PET-OMAD-S (machine-learned potential) predicts that InGa2P3 (indium gallium phosphide) (P3m1, No. 156) ((11-20)-plane biaxial strain: -2.4%) has a V/N of 21.2 Å³ per atom.